{"compound": "Mg2Zn2Al", "space_group": "P4/mbm", "system": "(100) surface, d_slab = 9.9 Å", "method": "DFT-PBEsol", "E_vac − EF [eV]": 3.63}
{"compound": "CoSn2", "space_group": "I4/mcm", "system": "Ir substituting for Co, 1 in 8", "method": "DFT-r2SCAN", "substitutional energy [eV]": -0.88}
{"compound": "TiMnFe4", "space_group": "F-43m", "system": "neutral Ti vacancy, 24-atom cell, from the pure elements", "method": "TM", "remark": "doubtful: it includes the strain energy of another functional's geometry", "E_form [eV]": 5.60}
{"compound": "BaRuIrAs2", "space_group": "I-4m2", "system": "(100) surface, d_slab = 4.1 Å", "method": "DFT-r2SCAN", "density of states N(E) averaged over approximately EF ± 0.2 eV [states/eV per atom]": 0.439}
{"compound": "triclinic CaGe2O5", "system": "carbon substitutional on oxygen (site 4 of 5), 5% C substitution", "method": "vdW-DF2", "cell spin magnetic moment [Bohr magnetons]": 2, "largest local magnetic moment (spin contribution) [Bohr magnetons]": 1.542}
{"compound": "manganese(IV) oxide (MnO2)", "space_group": "I4/m", "system": "(110) surface, d_slab = 20.6 Å", "method": "DFT-HSE06", "remark": "not the ground state", "γ_surf [J m⁻²]": 0.89}
{"compound": "Ni7Cu2", "space_group": "P-31m", "method": "DFT-r2SCAN", "density of states N(E) averaged over approximately EF ± 0.2 eV [states/eV per atom]": 1.071, "near-EF spin polarization [%]": -71.32, "largest local magnetic moment (spin contribution) [Bohr magnetons]": 0.731}
{"compound": "ditantalum silicide (Ta2Si)", "space_group": "I4/mcm", "system": "molybdenum substitutional on tantalum, site fraction 1/16", "method": "optB88-vdW", "density of states N(E) averaged over approximately EF ± 0.4 eV [states/eV per atom]": 0.624}
{"compound": "BaCaCdAsBi", "space_group": "Cmc21", "system": "(010) surface, d_slab = 9.3 Å", "method": "DFT-PBEsol", "valence band maximum below the vacuum level [eV]": 1.89}
{"compound": "cubic barium silicide", "system": "chromium substitutional on silicon, site fraction 1/16", "method": "r2SCAN+rVV10", "remark": "doubtful: the moment doesn't fit the electron count, so bands are partly filled on this k-mesh", "calculated energy of the lowest unoccupied state relative to the highest occupied state [eV]": 0.000}
{"compound": "Sc2Ni6Si", "space_group": "P-3m1", "system": "(0001) surface, d_slab = 10.6 Å", "method": "DFT-HSE06", "E_vac − EF [eV]": 4.35}
{"compound": "SrAg3Ga", "space_group": "I4mm", "method": "MACE-MPA-0 (machine-learned potential)", "remark": "doubtful: it relaxed to a cell whose proportions differ from the given one's by over 8%", "E_f [eV per atom]": -0.25}
{"compound": "L12 Fe3Ge", "system": "bismuth substitutional on iron, 4.17% Bi substitution", "method": "MS-B86bl", "density of states N(E) averaged over approximately EF ± 0.4 eV [states/eV per atom]": 0.609, "near-EF spin polarization [%]": -13.84, "cell spin magnetic moment [Bohr magnetons]": 58.21, "largest local magnetic moment (spin contribution) [Bohr magnetons]": 2.660}
{"compound": "Au2Ag4In3Sn", "space_group": "Amm2", "method": "DFT-HSE06", "density of states N(E) averaged over approximately EF ± 0.4 eV [states/eV per atom]": 0.250}
{"compound": "Rb2VCl3F", "space_group": "Immm", "system": "(100) surface, d_slab = 8.4 Å", "method": "AM05", "remark": "not the ground state; doubtful", "E_vac − EF [eV]": 2.02}
{"compound": "Hf2Zn3Al3", "space_group": "Pmmm", "method": "mTASK", "density of states N(E) averaged over approximately EF ± 0.4 eV [states/eV per atom]": 0.242}